Simulation summary

* SiH3Cl on Si-terminated C54 TiSi2(111) with 5.9 preadsorbed I atoms per nm², 1.36 nm² of surface per periodic cell: rev-vdW-DF2 (remark: this method missed its lab check on clean surfaces; the layer has a lower arrangement that the search missed) energy of adsorption (negative = exothermic) -0.33 eV